rhombohedral antimony telluride (space group R$\bar{3}$m, no. 166), gap: own, wavelength: 365, period: 100, width: 30, height: 150 by Meep, on r2SCAN+D4 -> wire-grid extinction ratio at 365 nm 28.6 dB, wire-grid transmittance at 365 nm 79 %